Task: estimate the DFT-r2SCAN result for an O atom (bonded to 3 Ga; 2.73 Å from the defect) at an O vacancy (charge +2; the missing O was bonded to 4 Ga; nearest metals Ga at 2.1 Å, Ga at 2.3 Å, Ga at 2.4 Å, Ga at 2.7 Å and Ga at 3.1 Å) in amorphous oxide of In and Ga in the atomic ratio 1:5 (remark: such values missed their lab check; a learned potential made the glass; includes a lasting rearrangement of the glass).
Answer: nuclear quadrupole coupling constant C_Q of ¹⁷O 6.86 MHz and quadrupolar asymmetry parameter η_Q 0.26

Task: estimate the HSE06 on r²SCAN geometries result for an O atom (bonded to 3 In; 3.69 Å from the defect) at an O vacancy holding one H (charge -1; as H on metal; the missing O was bonded to 2 In and 2 Zn; nearest metals Zn at 1.7 Å, In at 1.9 Å, Zn at 2.2 Å, In at 2.4 Å and Zn at 3.3 Å) in amorphous In-Ga-Zn oxide (In:Ga:Zn = 3:1:1) (remark: such values missed their lab check; a learned potential made the glass; it may ionize in a larger cell; metals trap two of the electrons, and in HSE06 such forms are almost never as stable as charge +1).
Answer: nuclear quadrupole coupling constant C_Q of ¹⁷O 5.35 MHz

Task: estimate the DFT (LDA) result for polar orthorhombic (space group No. 29) Hf₀.₅Zr₀.₅O₂ co-substituted with Al (3.12% of cation sites) and Gd (3.12% of cation sites) plus compensating O-site vacancies (1.56% of O sites) (stress-free, one quasi-random Hf15Zr15AlGdO63 cell, single domain, axis 1 the long one and 3 along the polarization as counted from fluorite) (remark: not checked against measurements).
Answer: elastic stiffness constant C44 81 GPa, elastic stiffness constant C55 82 GPa and elastic stiffness constant C66 120 GPa

Q: What does r²SCAN+rVV10 give for Zr adatom on free-standing 1L 1H-MoSe₂ with one top-face Se atom exchanged for O (remark: not checked against measurements; the top is a crossing of two electronic states; a trap on the path costs more to leave; from below, a trap on the path costs more to leave; the highest hop lies on one face, not in the crossing)?
A: The penetration barrier from above, relative to the landing site is 1.43 eV and the penetration barrier from below, relative to the landing site is 0.18 eV.

Q: What does PBEsol on HSE06 geometries give for Mn on Si's site in zinc-blende SiGe (F-43m) (an ordered alloy, charge +1, spin 1, about Td symmetry, nucleus: Ge with 4 Si at 2.40 to 2.41 Å, 6.07 Å from the atom with the most spin, mean of 12 alike) (remark: may be spin-contaminated)?
A: The local spin population from Voronoi analysis is -0.015 electrons.

Task: estimate the optB88-vdW//rev-vdW-DF2 result for HCOOH adsorbed on Ru(0001) already carrying 5.9 Cl adatoms per square nanometre (1.02 nm² cell) (remark: the same calculation in rev-vdW-DF2 missed its lab check on clean surfaces).
Answer: E_ad (negative = bound) -0.94 eV and adsorption energy relative to that on the clean surface (positive = destabilized) -0.08 eV

Q: What does transition-state theory with Eckart tunneling on PW6B95-D3(BJ)//ωB97X-D3(BJ) give for the gas-phase reaction Hf(CH3O)(MeCp)2(CH3) + SiH3OSiOSiH3 → Hf(Si(CH3)(OSiH3)2)(CH3O)(MeCp)2 (second reactant: a molecular model of a twofold Si, which is a silylene; surface modeled: silica) (remark: not checked against measurements; overstated, as the saddle lies below the reactants)?
A: The log10(k_∞/cm³ molecule⁻¹ s⁻¹) at 100 °C is -14.5, the log10(k_∞/cm³ molecule⁻¹ s⁻¹) at 200 °C is -15.0, the log10(k_∞/cm³ molecule⁻¹ s⁻¹) at 300 °C is -15.3 and the log10(k_∞/cm³ molecule⁻¹ s⁻¹) at 400 °C is -15.5.

Task: estimate the r²SCAN+rVV10 on rev-vdW-DF2 geometries result for an ordered monolayer of the amine C8H19N (R-NH2 → RNH2*, R = octyl) on bare CoSi2(111), ending in a Si-Co-Si trilayer (3.28 molecules per nm², 2 per cell) (remark: not checked against measurements).
Answer: energy change per molecule on reaction of the gas with the uncoated surface (negative if energy is released) -1.58 eV and substrate work function before coating 5.34 eV